First-principles data

intermetallic Cu3Al (space group P21/m) | PBEsol+D3(BJ) | density of states within about 0.4 eV of the Fermi level: 0.275 states/eV per atom
titanium tantalum aluminum carbide Ti3Ta3Al2C4 (space group P3m1), substitutional vanadium on the Ti site (site 1 of 3), 16.7% V | MS2 | density of states within about 0.4 eV of the Fermi level: 0.368 states/eV per atom
hafnium vanadium selenide HfVSe4 (space group P21/c) | PBE | density of states within about 0.4 eV of the Fermi level: 0.450 states/eV per atom | spin polarisation near the Fermi level: 70.98 % | largest spin moment on one atom: 1.704 μB
RbCeOSe (space group Pmm2), substitutional As on the Se site, under +1.2% of biaxial strain in the (001) plane (on the ordered crystal's own axes), 25% As | PBEsol (remark: doubtful) | density of states within about 0.4 eV of the Fermi level: 1.157 states/eV per atom | spin polarisation near the Fermi level: 81.54 %